First-principles data

We ran PET-OMAD-S+D3(BJ) (machine-learned potential) on monoclinic GaIn₅Se₆ (#8) and found that its lowest optical phonon at the zone centre (negative if imaginary) is 36.05 cm⁻¹.
We ran HSE on FeCuSe3 (R-3) and found that its net moment is 0.00 μB per atom.
We ran DFT-LDA on trigonal Mg₂PbSe₂SnTe₂ (#156) (-2% (0001) biaxial strain) and found that its hole mass (harmonic mean over directions) is 0.486 m_e.
When hexagonal Ag₃Gd₃GeSi₂ (#189) is calculated with PBEsol+SOC, the density of states within about 0.2 eV of the Fermi level is 0.184 states/eV per atom, the largest spin moment on one atom is 6.768 μB and the largest orbital moment on one atom, in size is 0.038 μB.
When trigonal FrNaRbSb (#164) is calculated with r²SCAN, the volume is 45.3 Å³ per atom.
When tetragonal Co₃MoSi₅ (#119) is calculated with DFT-LDA, the volume is 12.8 Å³ per atom.
We ran HSE on AlB2-type B₂Ta (uniaxial [0001] strain of -1.5%, laterally clamped) and found that its density of states within about 0.2 eV of the Fermi level is 0.270 states/eV per atom and its mean Fermi velocity is 10.72 10⁵ m/s.
When monoclinic AuSbSe (#12) is calculated with BEEF-vdW, the volume is 27.9 Å³ per atom.
We ran DFT-LDA on tetragonal In₂Te₃ (#109) and found that its theoretical smallest direct gap is 1.089 eV. When In2Te3 (F-43m) is measured, the smallest direct gap is 1.14 eV (298 K).
We ran MACE-MPA-0 (machine-learned potential) on monoclinic AgBiCsRb (#11) and found that its lowest optical phonon at the zone centre (negative if imaginary) is 33.11 cm⁻¹.
We ran r2SCAN+rVV10 on rhombohedral In₂Se₄Sn (#166) and found that its energy of formation is -0.59 eV per atom.
When HfPt2S2Se4 (P3m1) is calculated with vdW-DF2, the volume is 24.9 Å³ per atom.
We ran GGA-PBEsol on cubic AlBa₂O₆Ta (#225) and found that its lowest optical phonon at the zone centre (negative if imaginary) is 135.2 cm⁻¹.
When trigonal Al₂C₂NbZr₃ (#164) (ordered, space group P3̄m1, 17% unlike pairs) is calculated with r²SCAN, the energy of formation is -0.74 eV per atom.
We ran GGA-PBEsol on rhombohedral CuNSTi (#166) (under 8 GPa) and found that its density of states within about 0.2 eV of the Fermi level is 0.133 states/eV per atom.
When tetragonal IrLi₂Mg (#123) is calculated with DFT-LDA (remark: doubtful: it includes the strain energy of another functional's geometry), the energy relative to the I4/mmm structure is 25.10 meV/atom.
When triclinic C₅H₁₀N₂O₇P₂ (#2) is calculated with r2SCAN0, the theoretical band gap is 7.22 eV.
When monoclinic O₄PtTi (#10) is calculated with MS-B86bl (remark: doubtful: so small a gap may close between the k-points), the theoretical band gap is 0.04 eV.
We ran PET-OMat-S (machine-learned potential) on orthorhombic Hf₃OZn (#63) and found that its bulk modulus is 139 GPa.
When trigonal Ba₂F₆Ni (#164) is calculated with GGA-PBEsol, the theoretical band gap is 1.66 eV.
We ran GGA-PBEsol on rhombohedral Cr₂GaO₆V (#146) (remark: not the ground state) and found that its volume is 9.7 Å³ per atom.
We ran PET-OMat-S (machine-learned potential) on Al4SnSiTe2 (I-4) and found that its volume is 29.0 Å³ per atom.
We ran PET-OMAD-S (machine-learned potential) on tetragonal Al₂Mg₆Sr (#123) and found that its bulk modulus is 37 GPa.
When Ga7Sb3As4 (R3m) is calculated with GGA-PBEsol, the volume is 25.2 Å³ per atom.
When orthorhombic Al₂CoCu₂Nb (#51) (under uniaxial strain of -1% in the [010] direction) is calculated with TM, the density of states within about 0.4 eV of the Fermi level is 0.564 states/eV per atom.
We ran HISS on Rh4AgCu (Amm2) and found that its theoretical band gap is 0.00 eV.
We ran rVV10 on C12H8N2Te4 (P-1) (-1% biaxial strain in the (001) plane) and found that its density of states within about 0.4 eV of the Fermi level is 0.103 states/eV per atom, its energy relative to the unstrained cell is 0.390 meV/atom and its mean in-plane stress, positive in tension is -0.341 GPa.
When monoclinic F₄Si (#15) is calculated with r2SCANh, the theoretical smallest direct gap is 10.07 eV.
When tetragonal Pt₅Zn (#123) is calculated with GGA-PBEsol, the lowest optical phonon at the zone centre (negative if imaginary) is 48.95 cm⁻¹.
We ran GGA-PBEsol on tetragonal Ag₅CrP (#123) (in the CrPd₅P lattice) and found that its density of states within about 0.2 eV of the Fermi level is 0.456 states/eV per atom, its spin polarisation near the Fermi level is 19.42 %, its largest spin moment on one atom is 3.668 μB and its orbital moment of the most magnetic element is -0.025 μB.
We ran TM on cubic FeO₆Pb₂Zr (#225) (in the TiFePb₂O₆ lattice) and found that its net moment is 0.20 μB per atom.
When tetragonal Ag₆AlCd (#123) is calculated with PET-OMat-S (machine-learned potential) (remark: without LO-TO splitting), the top optical phonon is 191 cm⁻¹.